Simulation summary

Crystal	Symmetry	System	Theory	Remark	Result
molybdenum	-	-	RPBE + Boltzmann transport with electron-phonon scattering	-	electron-phonon resistivity ρe-ph at T = 295 K 5.81 μΩ-cm; carrier mean free path of the electrons at 295 K, as the ρλ product over the electron-phonon resistivity 10.7 nm
ZrGa2-type TiAl2	-	with lattice parameters ordered a < b	RPBE + Boltzmann transport	the same calculation in r2SCAN missed its lab check	ρph along the a axis at 295 K 14.9 μΩ-cm; ρb(295 K), phonon-limited 20.7 μΩ-cm; c-axis phonon-limited resistivity at 295 K 26.0 μΩ-cm; phonon-limited electrical resistivity at 295 K, averaged over directions 19.5 μΩ-cm
CdAgSb	F-43m	-	PBEsol + Boltzmann transport with electron-phonon scattering	the same calculation in r2SCAN missed its lab check; without dispersion, so weakly bound layers or chains may lie too far apart	electron-phonon resistivity ρe-ph at T = 295 K 25.0 μΩ-cm; carrier mean free path of the electrons at 295 K, as the ρλ product over the electron-phonon resistivity 6.36 nm
CsCl-type RuSi	Pm-3m	-	RPBE + Boltzmann transport with electron-phonon scattering	the same calculation in r2SCAN missed its lab check	electron-phonon resistivity ρe-ph at T = 295 K 4.79 μΩ-cm; carrier mean free path of the electrons at 295 K, as the ρλ product over the electron-phonon resistivity 35.3 nm
NiAs-type platinum monobismuthide	-	-	r²SCAN + Boltzmann transport	this method missed its lab check	ρph along the a axis at 295 K 10.2 μΩ-cm; c-axis phonon-limited resistivity at 295 K 15.0 μΩ-cm; phonon-limited electrical resistivity at 295 K, averaged over directions 11.4 μΩ-cm
ZrNiBi	F-43m	-	PBEsol + Boltzmann transport with electron-phonon scattering	the same calculation in r2SCAN missed its lab check	electron-phonon resistivity ρe-ph at T = 295 K 49.7 μΩ-cm; carrier mean free path of the electrons at 295 K, as the ρλ product over the electron-phonon resistivity 2.54 nm
CaNi2Si2	I4/mmm	-	r²SCAN + Boltzmann transport	this method missed its lab check	ρph along the a axis at 295 K 13.5 μΩ-cm; c-axis phonon-limited resistivity at 295 K 12.0 μΩ-cm; phonon-limited electrical resistivity at 295 K, averaged over directions 13.0 μΩ-cm
B1 yttrium monoselenide	-	-	r²SCAN + Boltzmann transport with electron-phonon scattering	this method missed its lab check; the lattice has imaginary phonons at 295 K in one or more functionals; the phonons aren't converged	electron-phonon resistivity ρe-ph at T = 295 K 38.3 μΩ-cm; carrier mean free path of the electrons at 295 K, as the ρλ product over the electron-phonon resistivity 2.79 nm
Li2AgSn	F-43m	-	RPBE + Boltzmann transport with electron-phonon scattering	the same calculation in r2SCAN missed its lab check	electron-phonon resistivity ρe-ph at T = 295 K 10.8 μΩ-cm; carrier mean free path of the electrons at 295 K, as the ρλ product over the electron-phonon resistivity 11.7 nm
fluorite-type niobium dihydride	-	-	PBEsol + Boltzmann transport with electron-phonon scattering	the same calculation in r2SCAN missed its lab check	electron-phonon resistivity ρe-ph at T = 295 K 10.8 μΩ-cm; carrier mean free path of the electrons at 295 K, as the ρλ product over the electron-phonon resistivity 7.45 nm
EuGe2-type calcium disilicide	-	-	RPBE + Boltzmann transport with electron-phonon scattering	the same calculation in r2SCAN missed its lab check	ρph along the a axis at 295 K 23.6 μΩ-cm; c-axis phonon-limited resistivity at 295 K 35.9 μΩ-cm; phonon-limited electrical resistivity at 295 K from the direction-averaged conductivity 26.6 μΩ-cm; carrier mean free path of the electrons at 295 K, as the ρλ product over the electron-phonon resistivity 14.5 nm
SnCuLi2	F-43m	-	RPBE + Boltzmann transport with electron-phonon scattering	the same calculation in r2SCAN missed its lab check	electron-phonon resistivity ρe-ph at T = 295 K 8.52 μΩ-cm; carrier mean free path of the electrons at 295 K, as the ρλ product over the electron-phonon resistivity 13.6 nm
In2RhLi	Fm-3m	-	RPBE + Boltzmann transport	the same calculation in r2SCAN missed its lab check	electron-phonon resistivity ρe-ph at T = 295 K 10.5 μΩ-cm; electron-phonon resistivity ρe-ph at T = 373 K 13.4 μΩ-cm; electron-phonon resistivity ρe-ph at T = 673 K 24.5 μΩ-cm
ScRh3	Pm-3m	-	r²SCAN+SOC + Boltzmann transport	the same calculation in r2SCAN missed its lab check	electron-phonon resistivity ρe-ph at T = 295 K 15.3 μΩ-cm; electron-phonon resistivity ρe-ph at T = 373 K 19.4 μΩ-cm; electron-phonon resistivity ρe-ph at T = 673 K 34.3 μΩ-cm
AlB2-type yttrium diboride	-	-	PBEsol + Boltzmann transport with electron-phonon scattering	the same calculation in r2SCAN missed its lab check	ρph along the a axis at 295 K 11.7 μΩ-cm; c-axis phonon-limited resistivity at 295 K 14.2 μΩ-cm; phonon-limited electrical resistivity at 295 K from the direction-averaged conductivity 12.4 μΩ-cm; carrier mean free path of the electrons at 295 K, as the ρλ product over the electron-phonon resistivity 9.09 nm
Au3Zr	Pmmn	axes a < c < b	r²SCAN + Boltzmann transport with electron-phonon scattering	this method missed its lab check	ρph along the a axis at 295 K 32.1 μΩ-cm; ρb(295 K), phonon-limited 20.0 μΩ-cm; c-axis phonon-limited resistivity at 295 K 42.5 μΩ-cm; phonon-limited electrical resistivity at 295 K from the direction-averaged conductivity 28.7 μΩ-cm; carrier mean free path of the electrons at 295 K, as the ρλ product over the electron-phonon resistivity 4.89 nm
hexagonal close-packed zinc	-	-	PBEsol + Boltzmann transport with electron-phonon scattering	-	ρph along the a axis at 295 K 5.21 μΩ-cm; c-axis phonon-limited resistivity at 295 K 5.88 μΩ-cm; phonon-limited electrical resistivity at 295 K from the direction-averaged conductivity 5.41 μΩ-cm; carrier mean free path of the electrons at 295 K, as the ρλ product over the electron-phonon resistivity 17.4 nm
LaBi	Fm-3m	-	PBEsol + Boltzmann transport with electron-phonon scattering	the same calculation in r2SCAN missed its lab check; without dispersion, so weakly bound layers or chains may lie too far apart	electron-phonon resistivity ρe-ph at T = 295 K 42.5 μΩ-cm; carrier mean free path of the electrons at 295 K, as the ρλ product over the electron-phonon resistivity 22.5 nm
SnP	I4mm	-	RPBE + Boltzmann transport with electron-phonon scattering	the same calculation in r2SCAN missed its lab check	ρph along the a axis at 295 K 7.56 μΩ-cm; c-axis phonon-limited resistivity at 295 K 68.2 μΩ-cm; phonon-limited electrical resistivity at 295 K from the direction-averaged conductivity 10.7 μΩ-cm; carrier mean free path of the electrons at 295 K, as the ρλ product over the electron-phonon resistivity 12.1 nm
Cu2HfIn	Fm-3m	-	r²SCAN+SOC + Boltzmann transport	the same calculation in r2SCAN missed its lab check	electron-phonon resistivity ρe-ph at T = 295 K 13.1 μΩ-cm; electron-phonon resistivity ρe-ph at T = 373 K 16.7 μΩ-cm; electron-phonon resistivity ρe-ph at T = 673 K 30.2 μΩ-cm
niobium	-	-	r²SCAN + Boltzmann transport with electron-phonon scattering	the phonons aren't converged	electron-phonon resistivity ρe-ph at T = 295 K 19.6 μΩ-cm; carrier mean free path of the electrons at 295 K, as the ρλ product over the electron-phonon resistivity 2.02 nm
β1-trinickel silicide	-	-	r²SCAN + Boltzmann transport	this method missed its lab check	electron-phonon resistivity ρe-ph at T = 295 K 35.2 μΩ-cm; electron-phonon resistivity ρe-ph at T = 373 K 42.3 μΩ-cm; electron-phonon resistivity ρe-ph at T = 673 K 58.5 μΩ-cm
HgPt	P4/mmm	-	r²SCAN + Boltzmann transport with electron-phonon scattering	this method missed its lab check	ρph along the a axis at 295 K 6.14 μΩ-cm; c-axis phonon-limited resistivity at 295 K 2.95 μΩ-cm; phonon-limited electrical resistivity at 295 K from the direction-averaged conductivity 4.51 μΩ-cm; carrier mean free path of the electrons at 295 K, as the ρλ product over the electron-phonon resistivity 26.3 nm
CsCl-type AgLi	Pm-3m	-	RPBE + Boltzmann transport with electron-phonon scattering	the same calculation in r2SCAN missed its lab check	electron-phonon resistivity ρe-ph at T = 295 K 7.35 μΩ-cm; carrier mean free path of the electrons at 295 K, as the ρλ product over the electron-phonon resistivity 14.5 nm